PET-MAD corrected by r²SCAN gives K2Ta2WO9 [#8] (temperature: 800) a thermal expansion anisotropy (α_max − α_min along the cell axes) from 300 K to 800 K in MD with a DFT-corrected potential of 1.0 ppm/°C.